{"formula": "Co6AsP", "sg": "C2", "case": "-1.5% biaxial strain in the (010) plane", "xc": "DFT (PBEsol)", "longest center-to-vertex distance in the As coordination polyhedron [Å]": 2.432, "(010) out-of-plane strain [%]": 1.784}
{"formula": "Mg3PAs", "sg": "Pmm2", "case": "+1.5% biaxial strain in the (010) plane", "xc": "DFT (PBEsol)", "longest center-to-vertex distance in the As coordination polyhedron [Å]": 2.711, "(010) out-of-plane strain [%]": -0.789}
{"formula": "MoAsI", "sg": "Pnma", "case": "-0.5% biaxial strain in the (001) plane", "xc": "PBE+D3(BJ)", "longest center-to-vertex distance in the As coordination polyhedron [Å]": 2.920, "(001) out-of-plane strain [%]": 0.264}
{"formula": "Sc2ZrAs2S2", "sg": "Pmmm", "case": "-1.5% biaxial strain in the (010) plane", "xc": "DFT (PBEsol)", "longest center-to-vertex distance in the As coordination polyhedron [Å]": 2.646, "(010) out-of-plane strain [%]": 0.378}
{"formula": "Au2AsPO8", "sg": "C2", "case": "+0.5% biaxial strain in the (001) plane", "xc": "DFT (PBE)", "longest center-to-vertex distance in the As coordination polyhedron [Å]": 1.737, "(001) out-of-plane strain [%]": -0.427}
{"formula": "Ga5AlP4As2", "sg": "Cm", "case": "-4.5% biaxial strain in the (100) plane", "xc": "DFT (PBEsol)", "longest center-to-vertex distance in the As coordination polyhedron [Å]": 2.402, "(100) out-of-plane strain [%]": 4.023}
{"formula": "InB5As6", "sg": "Amm2", "xc": "rev-vdW-DF2", "longest center-to-vertex distance in the As coordination polyhedron [Å]": 2.094}
{"formula": "arsenolamprite (As)", "case": "at 0.5 GPa", "xc": "PBE+D3(BJ)", "longest center-to-vertex distance in the As coordination polyhedron [Å]": 2.510, "volumetric strain [%]": -1.411}